Simulation summary

PBE predicts that ordered Hf1.5Ti0.5N (Amm2) (+2.4% uniaxial strain along [001]) has a near-Fermi-level density of states (DOS, window half-width ≈ 0.2 eV) of 0.443 states/eV per atom, a strain energy per atom of 7.535 meV per atom and a uniaxial stress (tension positive) of 6.619 GPa.
TPSS gives In2P3 (C2/m) (on the lattice of Au2P3) a near-Fermi-level density of states (DOS, window half-width ≈ 0.2 eV) of 0.383 states/eV per atom.
PBEsol predicts that ordered Ga1.5Al0.5NP (Cm) (-0.8% uniaxial strain along [010]) has a near-Fermi-level density of states (DOS, window half-width ≈ 0.2 eV) of 0.041 states/eV per atom, a strain energy per atom of 0.603 meV per atom and a uniaxial stress (tension positive) of -1.465 GPa.
revTPSS predicts that TiNbCSi (R3m) (at 6 GPa) has a near-Fermi-level density of states (DOS, window half-width ≈ 0.2 eV) of 0.560 states/eV per atom and an avg. Fermi velocity vF of 4.388 10⁵ m/s.
LDA predicts that CrMnP2S6 (C2) (+1% biaxial strain in the (001) plane) (remark: doubtful: the average over energy may be far from the value at the Fermi level itself, and can even change the other way) has a near-Fermi-level density of states (DOS, window half-width ≈ 0.2 eV) of 0.227 states/eV per atom and a DOS spin polarization near EF of -87.44 %.
LDA predicts that Ge5Si2C (P3m1) (+3% uniaxial strain along [11-20], other dimensions held) (remark: doubtful) has a near-Fermi-level density of states (DOS, window half-width ≈ 0.2 eV) of 0.064 states/eV per atom.
LDA predicts that TaVS5 (Pm) has a near-Fermi-level density of states (DOS, window half-width ≈ 0.2 eV) of 0.489 states/eV per atom.
PBE predicts that Hf3NiSi4 (Pm) (+2.25% biaxial strain in the (010) plane, other dimensions held) has a near-Fermi-level density of states (DOS, window half-width ≈ 0.2 eV) of 0.533 states/eV per atom.
PBE+D3(BJ) gives HfTaSnS6 (P3m1) (at 3 GPa) a near-Fermi-level density of states (DOS, window half-width ≈ 0.2 eV) of 0.248 states/eV per atom.
optB88-vdW predicts that NbMo2CN2 (P3m1) has a near-Fermi-level density of states (DOS, window half-width ≈ 0.2 eV) of 0.333 states/eV per atom.
PBE+D3 predicts that Ag3AuCu2Sn2 (Amm2) (at 10 GPa) has a near-Fermi-level density of states (DOS, window half-width ≈ 0.2 eV) of 0.254 states/eV per atom.
PBEsol gives Zr2Ti3N5 (C2/m) a near-Fermi-level density of states (DOS, window half-width ≈ 0.2 eV) of 0.416 states/eV per atom.
r²SCAN+rVV10 gives Li3Hg (Pm-3m) a near-Fermi-level density of states (DOS, window half-width ≈ 0.2 eV) of 0.342 states/eV per atom and an avg. Fermi velocity vF of 8.820 10⁵ m/s.
optB88-vdW predicts that WTiC (R3m) has a near-Fermi-level density of states (DOS, window half-width ≈ 0.2 eV) of 0.717 states/eV per atom and an avg. Fermi velocity vF of 2.619 10⁵ m/s.
PBEsol gives AlSi2O6 (C222) (-3% biaxial strain in the (001) plane) a near-Fermi-level density of states (DOS, window half-width ≈ 0.2 eV) of 0.676 states/eV per atom, a strain energy per atom of 7.121 meV per atom and a mean in-plane stress σ∥ (positive = tensile) of -2.328 GPa.
TPSS gives ordered PtS0.5Se1.5 (Cm) (+0.8% biaxial strain in the (100) plane) a near-Fermi-level density of states (DOS, window half-width ≈ 0.2 eV) of 0.186 states/eV per atom.
PBE predicts that MnCoSb2As2 (Pm) has a near-Fermi-level density of states (DOS, window half-width ≈ 0.2 eV) of 0.443 states/eV per atom, a DOS spin polarization near EF of -35.48 % and a largest single-site spin moment (m_max) of 2.291 Bohr magnetons.
LDA predicts that PbGe2C (P3m1) (-2% biaxial strain in the (0001) plane) has a near-Fermi-level density of states (DOS, window half-width ≈ 0.2 eV) of 0.445 states/eV per atom and an avg. Fermi velocity vF of 5.685 10⁵ m/s.
PW91 predicts that IrPtSi2 (Pmc21) has a near-Fermi-level density of states (DOS, window half-width ≈ 0.2 eV) of 0.148 states/eV per atom.
r2SCAN predicts that InN (P-6m2) has a near-Fermi-level density of states (DOS, window half-width ≈ 0.2 eV) of 0.080 states/eV per atom.
LDA predicts that NaYBi6 (P4/mmm) (+2.25% uniaxial strain along [001], other dimensions held) has a near-Fermi-level density of states (DOS, window half-width ≈ 0.2 eV) of 0.482 states/eV per atom, a strain energy per atom of 2.825 meV per atom and a uniaxial stress (tension positive) of 1.439 GPa.
r2SCAN predicts that Pt2Al3 (P-3m1) (-2.4% biaxial strain in the (0001) plane) has a near-Fermi-level density of states (DOS, window half-width ≈ 0.2 eV) of 0.157 states/eV per atom, a strain energy per atom of 18.05 meV per atom and a mean in-plane stress σ∥ (positive = tensile) of -7.645 GPa.
r2SCAN gives Sr2PbNbO6 (I4/m) a near-Fermi-level density of states (DOS, window half-width ≈ 0.2 eV) of 0.199 states/eV per atom and a ΔE relative to P4/mmm of -104.6 meV per atom.
LDA gives SbAlSeTe2 (R3m) (remark: doubtful) a near-Fermi-level density of states (DOS, window half-width ≈ 0.2 eV) of 0.038 states/eV per atom.